{"compound": "BeTe", "space_group": "F-43m", "system": "+1% uniaxial strain along [001]", "method": "vdW-DF3-opt2", "energy relative to the unstrained cell [meV/atom]": 0.375, "uniaxial stress, positive in tension [GPa]": 0.791}